At the PBE level, MoReC₂Te₂ (P2/m, monoclinic) (at the lattice parameters of MoReC₂Se₂) shows a DOS within ~0.2 eV of EF of 0.366 states/eV per atom.

According to PBE, WNb₆ (Fmmm, orthorhombic) (+2.4% uniaxial deformation along [100], cell otherwise fixed) has a DOS within ~0.2 eV of EF of 1.185 states/eV per atom.